Calculated properties

monoclinic ZrO2 (P2_1/c), Pb(Zr), charge +1, spin 1/2, about C1 symmetry, nucleus: O with 2 Zr at 2.08 to 2.13 Å, 1 O at 2.31 Å and 1 Pb at 2.49 Å, with the most spin by HSE06 -> p-orbital spin population in the atom's PAW sphere 0.465 electrons
monoclinic HfO2, Sc(Hf)–Mg(Hf), charge 0, spin 1/2, about C1 symmetry, nucleus: O with 2 Hf at 2.01 to 2.09 Å and 1 Sc at 2.10 Å, 2.56 Å from the atom with the most spin by HSE06 -> p-orbital spin population in the atom's PAW sphere 0.044 electrons
alpha-Al2O3 (R-3c), interstitial Rh, charge +2, spin 1/2, about Ci symmetry, nucleus: O with 4 Al at 1.88 to 2.08 Å and 1 Rh at 2.16 Å, 2.16 Å from the atom with the most spin, mean of 2 alike by HSE06 -> p-orbital spin population in the atom's PAW sphere 0.099 electrons
hafnon (HfSiO4), Sc(Hf), charge 0, spin 1/2, about C1 symmetry, nucleus: O with 1 Si at 1.61 Å and 2 Hf at 2.12 to 2.26 Å, 2.63 Å from the atom with the most spin by HSE06 (remark: a lower, rearranged state exists) -> p-orbital spin population in the atom's PAW sphere 0.035 electrons
2H-AlN, O(N)–Ge(Al), charge -1, spin 1/2, about C1 symmetry, nucleus: N with 4 Al at 1.88 to 1.90 Å, 3.47 Å from the atom with the most spin by HSE06 (remark: this charge is never the stable one) -> p-orbital spin population in the atom's PAW sphere 0.017 electrons
rutile SnO2, Ca(Sn), charge 0, spin 1, about C2v symmetry, nucleus: O with 2 Sn at 2.13 to 2.14 Å and 1 Ca at 2.38 Å, with the most spin, mean of 2 alike by HSE06 -> p-orbital spin population in the atom's PAW sphere 0.714 electrons
MgO (Fm-3m), Vac(Mg)–F(O), charge +2, spin 3/2, about C2v symmetry, nucleus: O with 5 Mg at 2.06 to 2.08 Å, 3.01 Å from the atom with the most spin, mean of 2 alike by HSE06 (remark: HSE06, which gave the structure, may spread the hole too far) -> p-orbital spin population in the atom's PAW sphere 0.149 electrons
bixbyite In2O3 (Ia-3), Sn on In's site next to interstitial O, charge 0, spin 1/2, on the In site with 6 O at a mean 2.19 Å, about C1 symmetry, nucleus: O with 1 Sn at 2.04 Å, 1 In at 2.11 Å and 1 O at 2.14 Å, part of the defect and with the most spin by HSE06 (remark: this charge is never the stable one) -> p-orbital spin population in the atom's PAW sphere 0.511 electrons
tetragonal SrTiO3 (I4/mcm), Mn on Ti's site, charge -1, spin 2, about C1 symmetry, nucleus: O with 1 Ti at 1.88 Å, 1 Mn at 1.98 Å and 4 Sr at 2.67 to 2.83 Å, 1.98 Å from the atom with the most spin by HSE06 (remark: some of the distortion may be the host's own) -> p-orbital spin population in the atom's PAW sphere 0.001 electrons
alpha-quartz SiO2 (P3_221), K(i), charge 0, spin 1/2, about C1 symmetry, nucleus: O with 2 Si at 1.59 to 1.72 Å and 1 K at 2.46 Å, 1.72 Å from the atom with the most spin by HSE06 (remark: this charge is never the stable one) -> p-orbital spin population in the atom's PAW sphere 0.010 electrons
wurtzite ZnO (P63mc), Li on Zn's site next to S on O's site, charge 0, spin 1/2, about Cs symmetry, nucleus: O with 1 Li at 1.88 Å and 3 Zn at 1.94 to 1.95 Å, 3.17 Å from the atom with the most spin by HSE06 (remark: this charge is never the stable one) -> p-orbital spin population in the atom's PAW sphere 0.056 electrons
ordered Hf0.5Zr0.5O2 (Pc), N(O)–N(O), polar orthorhombic phase, Hf and Zr in alternate (001) planes, charge +3, spin 1/2, on the O site with 2 Hf and 1 Zr at a mean 2.11 Å and the O site with 2 Hf and 2 Zr at a mean 2.19 Å, about C1 symmetry, nucleus: N with 1 N at 1.17 Å, 1 Hf at 2.21 Å and 1 Zr at 2.26 Å, part of the defect, 1.17 Å from the atom with the most spin by HSE06 -> p-orbital spin population in the atom's PAW sphere 0.189 electrons
monoclinic Ga2O3, Zn(Ga)–In(Ga), charge 0, spin 1/2, on the Ga site with 4 O at a mean 1.84 Å and the Ga site with 6 O at a mean 2.00 Å, about Cs symmetry, nucleus: O with 1 Zn at 2.02 Å and 2 Ga at 2.05 Å, with the most spin by HSE06 -> p-orbital spin population in the atom's PAW sphere 0.692 electrons
alpha-GaN, Vac(Ga)–Be(Ga), charge -2, spin 1, about C1 symmetry, nucleus: N with 3 Ga at 1.92 to 1.93 Å, 3.63 Å from the atom with the most spin by HSE06 -> p-orbital spin population in the atom's PAW sphere 0.538 electrons